First-principles data

crystal & symmetry & method & mean electron mass [electron masses] \\
\hline
Sr$_{2}$Sc$_{2}$Ag$_{2}$TeSe$_{5}$ & Cm & PBEsol & 0.75 \\